DFT results

Within r2SCAN+rVV10 shifted to the HSE06 gap, monoclinic CsTlHgBr4 (P21/m, No. 11) is found to have a direct optical absorption onset E_onset at 1 μm⁻¹ of 3.53 eV, a calculated offset of the absorption onset above the band gap of 0.15 eV, a direct optical absorption onset E_onset at 10 μm⁻¹ of 3.79 eV, an α at 589 nm (direct transitions only) of 0.00 per μm and a photovoltaic efficiency limit of a 0.5 μm film from direct optical transitions of 1.1 %.
Within r2SCAN shifted to the HSE06 gap, CuHPO3·2H2O (P212121) is found to have a direct optical absorption onset E_onset at 1 μm⁻¹ of 4.56 eV, a calculated offset of the absorption onset above the band gap of 0.17 eV, a direct optical absorption onset E_onset at 10 μm⁻¹ of 4.89 eV, an α at 589 nm (direct transitions only) of 0.00 per μm and a photovoltaic efficiency limit of a 0.5 μm film from direct optical transitions of 0.0 %.
orthorhombic CaMg14VO16 (Pmmm, No. 47) was studied in r2SCAN+U shifted to the HSE06 gap, where its direct optical absorption onset E_onset at 1 μm⁻¹ equals 4.87 eV, its calculated offset of the absorption onset above the band gap equals 2.11 eV, its direct optical absorption onset E_onset at 10 μm⁻¹ equals 5.12 eV, its α at 589 nm (direct transitions only) equals 0.00 per μm and its photovoltaic efficiency limit of a 0.5 μm film from direct optical transitions equals 0.1 %.
orthorhombic K2RuO3(OH)2 (P212121, No. 19) was studied in r2SCAN shifted to the HSE06 gap, where its direct optical absorption onset E_onset at 1 μm⁻¹ equals 3.08 eV, its calculated offset of the absorption onset above the band gap equals 0.04 eV, its direct optical absorption onset E_onset at 10 μm⁻¹ equals 4.22 eV, its α at 589 nm (direct transitions only) equals 0.00 per μm and its photovoltaic efficiency limit of a 0.5 μm film from direct optical transitions equals 1.8 %.
Within r2SCAN shifted to the HSE06 gap, K3Pr2AcO6 (C2/m) (remark: 4f levels left out) is found to have a direct optical absorption onset E_onset at 1 μm⁻¹ of 5.06 eV, a calculated offset of the absorption onset above the band gap of 0.05 eV, a direct optical absorption onset E_onset at 10 μm⁻¹ of 5.42 eV, an α at 589 nm (direct transitions only) of 0.00 per μm and a photovoltaic efficiency limit of a 0.5 μm film from direct optical transitions of 0.0 %.
monoclinic C15H13Cl2N5Zn (C2/c, No. 15) was studied in r2SCAN+rVV10 shifted to the HSE06 gap, where its direct optical absorption onset E_onset at 1 μm⁻¹ equals 3.56 eV, its calculated offset of the absorption onset above the band gap equals 0.03 eV, its direct optical absorption onset E_onset at 10 μm⁻¹ equals 3.56 eV, its α at 589 nm (direct transitions only) equals 0.00 per μm and its photovoltaic efficiency limit of a 0.5 μm film from direct optical transitions equals 1.0 %.
monoclinic Ac2GeF8 (C2, No. 5) was studied in r2SCAN shifted to the HSE06 gap, where its direct optical absorption onset E_onset at 1 μm⁻¹ equals 6.23 eV, its calculated offset of the absorption onset above the band gap equals 0.39 eV, its direct optical absorption onset E_onset at 10 μm⁻¹ equals 6.23 eV, its α at 589 nm (direct transitions only) equals 0.00 per μm and its photovoltaic efficiency limit of a 0.5 μm film from direct optical transitions equals 0.0 %.
tetragonal KReO2F4 (P-421m, No. 113) was studied in r2SCAN+rVV10 shifted to the HSE06 gap, where its direct optical absorption onset E_onset at 1 μm⁻¹ equals 5.10 eV, its calculated offset of the absorption onset above the band gap equals 0.01 eV, its direct optical absorption onset E_onset at 10 μm⁻¹ equals 6.06 eV, its α at 589 nm (direct transitions only) equals 0.00 per μm and its photovoltaic efficiency limit of a 0.5 μm film from direct optical transitions equals 0.0 %.
Within r2SCAN shifted to the HSE06 gap, monoclinic Ba(ClO3)2·H2O (C2/c, No. 15) is found to have a direct optical absorption onset E_onset at 1 μm⁻¹ of 7.15 eV, a calculated offset of the absorption onset above the band gap of 0.05 eV, a direct optical absorption onset E_onset at 10 μm⁻¹ of 7.28 eV, an α at 589 nm (direct transitions only) of 0.00 per μm and a photovoltaic efficiency limit of a 0.5 μm film from direct optical transitions of 0.0 %.
monoclinic K2SrBr2Cl2 (C2/m, No. 12) was studied in r2SCAN+rVV10 shifted to the HSE06 gap, where its direct optical absorption onset E_onset at 1 μm⁻¹ equals 5.81 eV, its calculated offset of the absorption onset above the band gap equals 0.12 eV, its direct optical absorption onset E_onset at 10 μm⁻¹ equals 6.77 eV, its α at 589 nm (direct transitions only) equals 0.00 per μm and its photovoltaic efficiency limit of a 0.5 μm film from direct optical transitions equals 0.0 %.
monoclinic rubidium trifluoromethanolate (RbCOF3) (P21/c, No. 14) was studied in r2SCAN shifted to the HSE06 gap, where its direct optical absorption onset E_onset at 1 μm⁻¹ equals 8.41 eV, its calculated offset of the absorption onset above the band gap equals 0.10 eV, its direct optical absorption onset E_onset at 10 μm⁻¹ equals 10.34 eV, its α at 589 nm (direct transitions only) equals 0.00 per μm and its photovoltaic efficiency limit of a 0.5 μm film from direct optical transitions equals 0.0 %.
SrTiF5 (C2/c) was studied in r2SCAN+U shifted to the HSE06 gap, where its direct optical absorption onset E_onset at 1 μm⁻¹ equals 4.23 eV, its calculated offset of the absorption onset above the band gap equals 0.68 eV, its direct optical absorption onset E_onset at 10 μm⁻¹ equals 7.66 eV, its α at 589 nm (direct transitions only) equals 0.00 per μm and its photovoltaic efficiency limit of a 0.5 μm film from direct optical transitions equals 0.1 %.
monoclinic Sr2HgO2Br2 (C2/m, No. 12) was studied in r2SCAN shifted to the HSE06 gap, where its direct optical absorption onset E_onset at 1 μm⁻¹ equals 4.93 eV, its calculated offset of the absorption onset above the band gap equals 0.34 eV, its direct optical absorption onset E_onset at 10 μm⁻¹ equals 5.39 eV, its α at 589 nm (direct transitions only) equals 0.00 per μm and its photovoltaic efficiency limit of a 0.5 μm film from direct optical transitions equals 0.0 %.
Within r2SCAN+rVV10 shifted to the HSE06 gap, monoclinic In2ThBr6 (C2/c, No. 15) is found to have a direct optical absorption onset E_onset at 1 μm⁻¹ of 3.62 eV, a calculated offset of the absorption onset above the band gap of 0.12 eV, a direct optical absorption onset E_onset at 10 μm⁻¹ of 3.94 eV, an α at 589 nm (direct transitions only) of 0.00 per μm and a photovoltaic efficiency limit of a 0.5 μm film from direct optical transitions of 0.8 %.
Within r2SCAN shifted to the HSE06 gap, trigonal zinc monosulfide (ZnS) (P3m1, No. 156) is found to have a direct optical absorption onset E_onset at 1 μm⁻¹ of 3.43 eV, a calculated offset of the absorption onset above the band gap of 0.03 eV, a direct optical absorption onset E_onset at 10 μm⁻¹ of 4.65 eV, an α at 589 nm (direct transitions only) of 0.00 per μm and a photovoltaic efficiency limit of a 0.5 μm film from direct optical transitions of 1.5 %.
Within r2SCAN shifted to the HSE06 gap + spin-orbit coupling, orthorhombic Ag2BiF5 (Pnma, No. 62) is found to have a direct optical absorption onset E_onset at 1 μm⁻¹ of 4.43 eV, a calculated offset of the absorption onset above the band gap of 0.23 eV, a direct optical absorption onset E_onset at 10 μm⁻¹ of 5.02 eV, an α at 589 nm (direct transitions only) of 0.00 per μm and a photovoltaic efficiency limit of a 0.5 μm film from direct optical transitions of 0.0 %.